DFT results

According to the study of a defect (r²SCAN+rVV10, along one configuration coordinate), the point defect O_F in thiazyl fluoride trimer (N3S3F3) (R-3) has a full width at half height of the defect luminescence band at 300 K of 0.69 eV and a defect electron-phonon coupling strength (Huang-Rhys S) of 10.8.
At the the study of a defect (r²SCAN, along one configuration coordinate) level, the point defect Nb_Cu in Cu2ZnGeTeS3 (Cm) shows a full width at half height of the defect luminescence band at 300 K of 0.21 eV and a defect electron-phonon coupling strength (Huang-Rhys S) of 5.0.
According to the study of a defect (r²SCAN, along one configuration coordinate), the point defect Fe_Ag in Ag2CdSiS4 (I-42m) has a full width at half height of the defect luminescence band at 300 K of 0.22 eV.
At the the study of a defect (r²SCAN, along one configuration coordinate) level, the point defect Al_Ti in n = 3 Ruddlesden–Popper Sr4Ti3O10 shows a full width at half height of the defect luminescence band at 300 K of 0.69 eV and a defect electron-phonon coupling strength (Huang-Rhys S) of 19.8.
According to the study of a defect (r²SCAN+rVV10, along one configuration coordinate), the point defect Zn_As in monoclinic diarsenic triselenide (P21/c) has a full width at half height of the defect luminescence band at 300 K of 0.24 eV and a defect electron-phonon coupling strength (Huang-Rhys S) of 10.2.
According to the study of a defect (r²SCAN+rVV10, along one configuration coordinate), Ti on Ga's site in AgGaTeS (Cc) has a full width at half height of the defect luminescence band at 300 K of 0.22 eV and a defect electron-phonon coupling strength (Huang-Rhys S) of 5.2.
According to the study of a defect (r²SCAN, along one configuration coordinate), Mn on Zr's site in PbZrO3 (Pbam) has a full width at half height of the defect luminescence band at 300 K of 0.75 eV and a defect electron-phonon coupling strength (Huang-Rhys S) of 18.9.
According to the study of a defect (r²SCAN, along one configuration coordinate), V on Si's site in SiO2 (Ibam) has a full width at half height of the defect luminescence band at 300 K of 0.86 eV and a defect electron-phonon coupling strength (Huang-Rhys S) of 9.2.
According to the study of a defect (r²SCAN, along one configuration coordinate), the point defect Ni_Al in zinc-blende aluminum monophosphide (F-43m) has a full width at half height of the defect luminescence band at 300 K of 0.25 eV and a defect electron-phonon coupling strength (Huang-Rhys S) of 5.3.
At the the study of a defect (r²SCAN+rVV10, along one configuration coordinate) level, B on C's site in CO2 (P42/mnm) (remark: relaxed again to a volume 9% smaller than its try's) shows a full width at half height of the defect luminescence band at 300 K of 0.39 eV and a defect electron-phonon coupling strength (Huang-Rhys S) of 3.3.
According to the study of a defect (r²SCAN, along one configuration coordinate), Zr on W's site in WO3 (Pbcm) has a full width at half height of the defect luminescence band at 300 K of 0.67 eV and a defect electron-phonon coupling strength (Huang-Rhys S) of 19.5.